Simulation summary

Calculations on the reaction MoO2(CH3C(O)CC(CH3)O)(acac)* → MoO2(acac)* + CH3C(O)CC(CH3)O* on Mo(110) (acac: acetylacetonate) with harmonic transition-state theory on rev-vdW-DF2 (remark: this method missed its lab check on barriers; the barrier may be too low, as DFT didn't follow the whole path; the barrier may be far too high, as the path may not begin at the reactant's lowest pose) yield a log10(k_rev/s⁻¹) at 300 °C, per site at unit coverages of -0.9.
With harmonic transition-state theory on rev-vdW-DF2, we obtain for the step CpTiCl3 + AlCl2 -> CpTiCl2 + AlCl3 (all species adsorbed) on Al-terminated gamma-TiAl(110) (remark: this method missed its lab check on barriers; the program warned about an electronic state; the saddle is only one stage's, and another may be higher; DFT didn't follow the whole path) a log10(k_rev/s⁻¹) at 300 °C, per site at unit coverages of 3.6.
With harmonic transition-state theory on RPBE//rev-vdW-DF2, we obtain for the reaction Al(hfac)Cl2* → AlCl2* + hfac* on Al-terminated θ-CuAl2(001) (hfac: hexafluoroacetylacetonate) (remark: the surface itself rearranges; DFT didn't follow the whole path) a log10(k_rev/s⁻¹) at 300 °C, per site at unit coverages of 5.7.
Calculations on the reaction AlCl4* → AlCl3* + Cl* on Al/Co-terminated CoAl(110) with harmonic transition-state theory on rev-vdW-DF2 (remark: this method missed its lab check on barriers; the barrier may be too low, as DFT didn't follow the whole path) yield a log10(k_rev/s⁻¹) at 300 °C, per site at unit coverages of 10.1.